{"formula": "SrHOBr", "sg": "P63mc", "xc": "SevenNet-l3i5 (machine-learned potential)", "bulk modulus [GPa]": 33}
{"formula": "MAX-phase niobium germanium carbide", "xc": "HSE06", "volume [Å³ per atom]": 14.1}